Simulation summary

According to r²SCAN on PBEsol geometries, Rh on Ru's site at the prismatic ⟨a⟩ edge dislocation in ruthenium (Ru) (P63/mmc, #194) (Burgers vector b = 1/3⟨11-20⟩, dislocation line ∥ [0001], glide plane (1-100), defect spacing along the line 8.5 Å) (remark: this method missed its lab check in other metals) has a defect–dislocation interaction energy, with attraction counted as positive of 0.31 eV.